{"compound": "Al1 As1", "space_group": "No. 216", "system": "uniaxial deformation normal to the (110) planes, Poisson effect suppressed", "method": "r2SCAN", "remark": "on a k-mesh that may miss the band edges", "theoretical band gap (at 0% tensile strain) [eV]": 1.81, "theoretical band gap (at 1.2% tensile strain) [eV]": 1.76, "theoretical band gap (at 3% tensile strain) [eV]": 1.66, "theoretical band gap (at 6% tensile strain) [eV]": 1.46, "theoretical band gap (at 9% tensile strain) [eV]": 1.26, "theoretical band gap (at 12% tensile strain) [eV]": 1.10}
{"compound": "InAs", "space_group": "F-43m", "system": "under a constant hydrostatic tension of 2 GPa, in tension along [111], other stresses relaxed, stress and strain counted from the hydrostatic state", "method": "r2SCAN", "remark": "on a k-mesh that may miss the band edges", "theoretical band gap (at 12.5% tensile strain) [eV]": 0.00, "theoretical band gap (at 14.1% tensile strain) [eV]": 0.00, "theoretical band gap (at 15% tensile strain) [eV]": 0.00, "theoretical band gap (at 16.2% tensile strain) [eV]": 0.00, "theoretical band gap (at 17.5% tensile strain) [eV]": 0.00}